Simulation summary

PBEsol on HSE06 geometries gives a vacancy–Mg defect pair (V_{O}–Mg_{Si}) in alpha-quartz SiO2 (charge -1, spin 1/2, about C1 symmetry, nucleus: O with 2 Si at 1.61 Å, 1.61 Å from the atom with the most spin) an isotropic ¹⁷O hyperfine coupling a of -79.4 MHz, an axial ¹⁷O hyperfine coupling b (A∥ = a + 2b) of -7.98 MHz, a quadrupole coupling eQVzz/h of ¹⁷O of -5.23 MHz and a net spin on the atom (in its Voronoi cell) of 0.056 electrons.